orthorhombic Sc2YN3 in Pmmn, #59, C_N (next to 4 Sc and 2 Y), 4.17% C substitution
functional: PBEsol
remark: doubtful: the moment doesn't fit the electron count, so bands are partly filled on this k-mesh
net μ_spin per cell: 0.629 Bohr magnetons
largest local magnetic moment (spin contribution): 0.191 Bohr magnetons

triclinic WCuO4 in P-1, #2, In_Cu, 1/4 substitution
functional: PBEsol+U
remark: not the ground state
net μ_spin per cell: 2 Bohr magnetons
largest local magnetic moment (spin contribution): 0.537 Bohr magnetons

tetragonal YLiFr2At6 in I4/mmm, #139, Te_At, 1/18 substitution
functional: PBEsol
remark: doubtful: the cell isn't fully relaxed
net μ_spin per cell: 0.500 Bohr magnetons
largest local magnetic moment (spin contribution): 0.179 Bohr magnetons

tetragonal CdAg2SiSe4 in I-42m, #121, Pt_Ag, 1/8 substitution
functional: r2SCANh
remark: doubtful
net μ_spin per cell: 0.996 Bohr magnetons
largest local magnetic moment (spin contribution): 0.448 Bohr magnetons

KNa2NiO2 in I4/mmm, neutral Ni vacancy, 30-atom cell
functional: HSE06
net μ_spin per cell: 5 Bohr magnetons
largest local magnetic moment (spin contribution): 1.024 Bohr magnetons

alpha-V2Zn3O8, Au_Zn (site 2 of 2), 1/6 substitution
functional: r²SCAN
net μ_spin per cell: 1 Bohr magnetons
largest local magnetic moment (spin contribution): 0.500 Bohr magnetons

cubic perovskite ZrBaO3, W_Zr, 1/8 substitution
functional: r²SCAN
net μ_spin per cell: 2 Bohr magnetons

post-perovskite MgGeO3 in Cmcm, #63, Ir_Mg, 1/6 substitution
functional: LDA
net μ_spin per cell: 0.958 Bohr magnetons
largest local magnetic moment (spin contribution): 0.650 Bohr magnetons

triclinic CuRb4Si2O7 in P-1, #2, neutral V_Rb (11-fold site), 28 atoms/cell
functional: HLE16
net μ_spin per cell: 1.001 Bohr magnetons
largest local magnetic moment (spin contribution): 0.221 Bohr magnetons

rhombohedral RbO3I in R3m, #160, Ba_Rb, 14.3% Ba substitution
functional: r²SCAN
remark: doubtful
net μ_spin per cell: 0.329 Bohr magnetons
largest local magnetic moment (spin contribution): 0.025 Bohr magnetons

orthorhombic KRbS in Pnma, #62, As_S, 1/8 substitution
functional: PBEsol+SOC
remark: doubtful: the moment doesn't fit the electron count, so bands are partly filled on this k-mesh
net μ_spin per cell: 0.842 Bohr magnetons
largest local magnetic moment (spin contribution): 0.263 Bohr magnetons
highest atom-resolved orbital moment mL in absolute value: 0.079 Bohr magnetons

3R-InSe, Nb_Se (site 1 of 2), 1/14 substitution
functional: HSE06+D3(BJ)
net μ_spin per cell: 1 Bohr magnetons
largest local magnetic moment (spin contribution): 1.075 Bohr magnetons

α-Si3N4 in P31c, #159, Na_Si (site 2 of 2), 1/24 substitution
functional: PBEsol
remark: doubtful: the cell isn't fully relaxed
net μ_spin per cell: 3 Bohr magnetons
largest local magnetic moment (spin contribution): 0.420 Bohr magnetons

orthorhombic MoO3, Ag_Mo, 25% Ag substitution
functional: rVV10
net μ_spin per cell: 2.936 Bohr magnetons
largest local magnetic moment (spin contribution): 0.941 Bohr magnetons

rhombohedral AgScRb2F6 in R-3, #148, neutral V_Rb, 40 atoms/cell
functional: PBEsol
net μ_spin per cell: 1 Bohr magnetons
largest local magnetic moment (spin contribution): 0.183 Bohr magnetons

β-NaFeO2-type MgSiN2, Mn_Si, 1/8 substitution
functional: HLE16
net μ_spin per cell: 3 Bohr magnetons
largest local magnetic moment (spin contribution): 3.350 Bohr magnetons